Calculated properties

intermediate of the gas-phase silylation Pt(acac)2 + SiHCl3 → Pt(SiCl3)(acac) + Hacac, singlet, whose only reacting bonds are the old Pt-O and the new Pt-Si; Hacac: acetylacetone (enol), acac: acetylacetonate / ωB97X-D3(BJ) / S − S(separated reactants) at 298 K and 1 bar: -163.2 J/(mol K) / bond length d_Pt–H of the additional bond between the two reacting species: 1.54 Å / Pt-H MBO (additional reactant–reactant bond): 0.87 / net charge of the first reactant fragment from Hirshfeld population analysis: 0.17 e